Simulation summary

Within LDA+U, Mg2GdAg (space group I4/mmm) is found to have a density of states within about 0.4 eV of the Fermi level of 0.461 states/eV per atom and a largest spin moment on one atom of 7.041 μB.

Au2ZnGeS4 (space group Pmn21) was studied in HSE, where its computed smallest direct gap equals 2.041 eV.

Ti4Mn3Fe (space group I4/mmm) (I4/mmm ordering, 50% unlike pairs) was studied in r²SCAN, where its density equals 6.616 g/cm³, its mean distance to the nearest neighbour equals 2.557 Å, its lattice constant a equals 4.184 Å and its lattice constant c equals 23.64 Å.

monoclinic SrBiO3 was studied in r²SCAN (remark: doubtful), where its hole mass (harmonic mean over directions) equals 0.916 m_e.

Within MACE-MPA-0 (machine-learned potential), MgNb5O12 (space group C2) (remark: without LO-TO splitting) is found to have a highest zone-center phonon frequency of 661 cm-1.

V2Pt6B (space group Fm-3m) was studied in SevenNet-l3i5 (machine-learned potential), where its elastic constant C11 equals 332.1 GPa, its elastic constant C12 equals 192.9 GPa and its elastic constant C44 equals -71.25 GPa.

Within HSE, Rb2CdPb (space group Cmcm) is found to have a computed smallest direct gap of 0.550 eV.

Ti2Fe2Ir4CoNi3Ga4 (space group Fmm2) was studied in PET-OMat-S (machine-learned potential), where its formation energy equals -0.46 eV/atom.

Within HSE06+D3, AgCN (space group R3m) (under biaxial strain of +1% in the (11-20) plane) is found to have a lattice constant a of 6.356 Å, a lattice constant c of 5.290 Å, a density of 3.633 g/cm³, a mean distance to the nearest neighbour of 1.456 Å, a shortest distance from C to its first shell of neighbours of 1.161 Å and a longest distance from C to its first shell of neighbours of 1.161 Å. When unstrained AgCN (R3m) is measured, a = 6.01, c = 5.27 Å and the density is 3950 kg/m³, or 3.95 g/cm³ (298 K).

SrPtBr6 (space group R-3m) was studied in HSE06+D3, where its computed band gap equals 2.11 eV.

Cu2ZnGeS4 (space group Ama2) (-3% biaxial strain in the (001) plane, other dimensions held) was studied in r²SCAN, where its median energy of the optical transitions equals 5.348 eV, its energy relative to the unstrained cell equals 20.83 meV/atom and its mean in-plane stress, positive in tension equals -6.219 GPa.

KBe2BO3F2 (space group R-3c) (+4.5% [11-20]/[0001] shear strain) was studied in r²SCAN, where its energy relative to the unstrained cell equals 1.665 meV/atom and its shear stress equals 1.015 GPa.